r2SCAN-D4//PBE0-D3(BJ) gives the gas-phase reaction InF2Cl → InF2 + Cl (remark: not checked against measurements) a bond dissociation enthalpy at 298 K of 345.9 kJ/mol. PBE0-D3(BJ) gives the gas-phase reaction LiF → Li + F (remark: not checked against measurements) a bond dissociation enthalpy at 298 K of 544.7 kJ/mol and a reaction entropy at 298 K and 1 bar of 97 J/(mol K). ωB97M(2)//PBE0-D3(BJ) predicts that the gas-phase reaction Nb(iPr)F4 → NbF4 + iPr (remark: not checked against measurements) has a bond dissociation enthalpy at 298 K of 214.1 kJ/mol. ωB97M-V//PBE0-D3(BJ) gives the gas-phase reaction CdI → Cd + I a bond dissociation enthalpy at 298 K of 94.7 kJ/mol, a Gibbs energy of reaction at 298 K and 1 bar of 72 kJ/mol, a Gibbs energy of reaction at 500 K and 1 bar of 56 kJ/mol and a Gibbs energy of reaction at 700 K and 1 bar of 40 kJ/mol. CCSD(T)//PBE0-D3(BJ) predicts that the gas-phase reaction Ta(NEt)Br3 → Ta(NEt)Br2 + Br has a bond dissociation enthalpy at 298 K of 407.8 kJ/mol. ωB97M-V//PBE0-D3(BJ) predicts that the gas-phase reaction BiMe2Br → BiMe2 + Br (remark: not checked against measurements) has a bond dissociation enthalpy at 298 K of 268.6 kJ/mol, a Gibbs energy of reaction at 298 K and 1 bar of 231 kJ/mol, a Gibbs energy of reaction at 500 K and 1 bar of 206 kJ/mol and a Gibbs energy of reaction at 700 K and 1 bar of 180 kJ/mol. ωB97M-V//PBE0-D3(BJ) predicts that the gas-phase reaction ZrCp2(NMe2)2 → ZrCp2(NMe2) + NMe2 (remark: not checked against measurements) has a bond dissociation enthalpy at 298 K of 284.4 kJ/mol, a Gibbs energy of reaction at 298 K and 1 bar of 224 kJ/mol, a Gibbs energy of reaction at 500 K and 1 bar of 184 kJ/mol and a Gibbs energy of reaction at 700 K and 1 bar of 144 kJ/mol. CCSD(T)//PBE0-D3(BJ) gives the gas-phase reaction ScEtCl2 → ScCl2 + Et (remark: not checked against measurements) a bond dissociation enthalpy at 298 K of 289.4 kJ/mol. ωB97M-V//PBE0-D3(BJ) predicts that the gas-phase reaction SbPhCl2 → SbCl2 + Ph (remark: not checked against measurements) has a bond dissociation enthalpy at 298 K of 284.0 kJ/mol, a Gibbs energy of reaction at 298 K and 1 bar of 231 kJ/mol, a Gibbs energy of reaction at 500 K and 1 bar of 193 kJ/mol and a Gibbs energy of reaction at 700 K and 1 bar of 156 kJ/mol. ωB97M(2)//PBE0-D3(BJ) gives the gas-phase reaction CHF3 → CHF2 + F a bond dissociation enthalpy at 298 K of 527.6 kJ/mol. PBE0-D3(BJ) predicts that the gas-phase reaction Ge(NMe2)2(OH)2 → Ge(NMe2)(OH)2 + NMe2 (remark: not checked against measurements) has a bond dissociation enthalpy at 298 K of 287.0 kJ/mol and a reaction entropy at 298 K and 1 bar of 197 J/(mol K). r2SCAN-D4//PBE0-D3(BJ) predicts that the gas-phase reaction NCl3 → NCl2 + Cl (remark: not checked against measurements) has a bond dissociation enthalpy at 298 K of 129.8 kJ/mol. ωB97M(2)//PBE0-D3(BJ) predicts that the gas-phase reaction Ir(thd)(chd) → Ir(thd) + chd (chd: 1,3-cyclohexadiene, thd: 2,2,6,6-tetramethyl-3,5-heptanedionato) (remark: not checked against measurements) has a bond dissociation enthalpy at 298 K of 437.6 kJ/mol. PBE0-D3(BJ) predicts that the gas-phase reaction AlF2Cl → AlF2 + Cl (remark: not checked against measurements) has a bond dissociation enthalpy at 298 K of 471.9 kJ/mol and a reaction entropy at 298 K and 1 bar of 132 J/(mol K). r2SCAN-D4//PBE0-D3(BJ) predicts that the gas-phase reaction Cu(nacnac)(NMe3) → Cu(nacnac) + NMe3 (nacnac: N,N'-dimethyl-2,4-pentanediiminato) (remark: this method missed its lab check) has a bond dissociation enthalpy at 298 K of 81.4 kJ/mol. r2SCAN-D4//PBE0-D3(BJ) gives the gas-phase reaction HfCl3(OtBu) → HfCl3 + OtBu (remark: not checked against measurements) a bond dissociation enthalpy at 298 K of 506.8 kJ/mol. PBE0-D3(BJ) gives the gas-phase reaction RhCp(CO)(OH2) → RhCp(OH2) + CO (remark: not checked against measurements) a bond dissociation enthalpy at 298 K of 216.3 kJ/mol and a reaction entropy at 298 K and 1 bar of 177 J/(mol K). ωB97M-V//PBE0-D3(BJ) in PySCF gives the gas-phase reaction GaH2(SH) → GaH2 + SH (remark: not checked against measurements) a bond dissociation enthalpy at 298 K of 371.0 kJ/mol. r2SCAN-D4//PBE0-D3(BJ) gives the gas-phase reaction TaEt → Ta + Et (remark: spin-orbit coupling is treated only roughly) a bond dissociation enthalpy at 298 K of 201.7 kJ/mol. CCSD(T)//PBE0-D3(BJ) predicts that the gas-phase reaction W(vinyl)F5 → WF5 + vinyl (remark: not checked against measurements) has a bond dissociation enthalpy at 298 K of 232.9 kJ/mol. PBE0-D3(BJ) predicts that the gas-phase reaction BHBr2 → BBr2 + H (remark: not checked against measurements) has a bond dissociation enthalpy at 298 K of 415.0 kJ/mol and a reaction entropy at 298 K and 1 bar of 117 J/(mol K). r2SCAN-D4//PBE0-D3(BJ) predicts that the gas-phase reaction WOCl4(NHMe2) → WOCl4 + HNMe2 (remark: this method missed its lab check) has a bond dissociation enthalpy at 298 K of 93.8 kJ/mol. ωB97M-V//PBE0-D3(BJ) gives the gas-phase reaction SnMe(OH)3 → SnMe(OH)2 + OH (remark: not checked against measurements) a bond dissociation enthalpy at 298 K of 384.4 kJ/mol, a Gibbs energy of reaction at 298 K and 1 bar of 336 kJ/mol, a Gibbs energy of reaction at 500 K and 1 bar of 303 kJ/mol and a Gibbs energy of reaction at 700 K and 1 bar of 271 kJ/mol. r2SCAN-D4//PBE0-D3(BJ) gives the gas-phase reaction MoCl5(NHtBu) → MoCl5 + NHtBu (remark: not checked against measurements) a bond dissociation enthalpy at 298 K of 147.3 kJ/mol. ωB97M-V//PBE0-D3(BJ) in PySCF gives the gas-phase reaction AlH → Al + H (remark: not checked against measurements) a bond dissociation enthalpy at 298 K of 307.8 kJ/mol. PBE0-D3(BJ) gives the gas-phase reaction PMe2(OH) → PMe2 + OH (remark: not checked against measurements) a bond dissociation enthalpy at 298 K of 388.7 kJ/mol and a reaction entropy at 298 K and 1 bar of 157 J/(mol K). r2SCAN-D4//PBE0-D3(BJ) gives the gas-phase reaction Ti(SiH3)(OMe)3 → Ti(SiH3)(OMe)2 + OMe (remark: not checked against measurements) a bond dissociation enthalpy at 298 K of 428.9 kJ/mol. r2SCAN-D4//PBE0-D3(BJ) gives the gas-phase reaction ZnMe(NMe2) → Zn(NMe2) + Me (remark: the same calculation in ωB97M-V missed its lab check) a bond dissociation enthalpy at 298 K of 292.0 kJ/mol. ωB97M(2)//PBE0-D3(BJ) predicts that the gas-phase reaction AsH2(vinyl) → AsH2 + vinyl (remark: not checked against measurements) has a bond dissociation enthalpy at 298 K of 306.2 kJ/mol. PBE0-D3(BJ) gives the gas-phase reaction Zr(MeCp)(OMe)3 → Zr(MeCp)(OMe)2 + OMe (remark: not checked against measurements) a bond dissociation enthalpy at 298 K of 422.3 kJ/mol and a reaction entropy at 298 K and 1 bar of 180 J/(mol K). ωB97M-V//PBE0-D3(BJ) predicts that the gas-phase reaction Pd(Me-amd)2 → Pd(Me-amd) + Me-amd (Me-amd: N,N'-dimethylacetamidinato) (remark: not checked against measurements; unsure, as CCSD(T) disagrees) has a bond dissociation enthalpy at 298 K of 317.4 kJ/mol, a Gibbs energy of reaction at 298 K and 1 bar of 251 kJ/mol, a Gibbs energy of reaction at 500 K and 1 bar of 204 kJ/mol and a Gibbs energy of reaction at 700 K and 1 bar of 156 kJ/mol. PBE0-D3(BJ) predicts that the gas-phase reaction HfCp2(OiPr)2 → HfCp2(OiPr) + OiPr (remark: not checked against measurements) has a bond dissociation enthalpy at 298 K of 406.7 kJ/mol and a reaction entropy at 298 K and 1 bar of 205 J/(mol K).